binary-encounter-Bethe (BEB) theory on G0W0 levels//ωB97X-D3(BJ) predicts that gaseous Ge(iPr)Cl3 (name: trichloro(isopropyl)germane) (remark: this method missed its lab check) has a peak total electron-impact ionization cross section of 21.8 Å².